At the r2SCAN level, a (011)-oriented orthorhombic Mn₂CoSn surface [Imm2] (Mn termination above Sn) shows a workfunction of 3.7 eV. At the r2SCAN+rVV10 level, the (20-1) surface of Sc5AsTe5 [C2/m] (ending in Sc3AsTe2 over Sc) shows a workfunction of 3.6 eV. At the r2SCAN level, a (111)-oriented B2 ScMg surface [Pm3̄m] (Mg termination above Sc) shows a workfunction of 3.5 eV. At the r2SCAN level, a (001)-oriented tetragonal Sr₅InGe₂ surface [I4/mcm] (In termination above 2 Sr) shows a workfunction of 3.9 eV.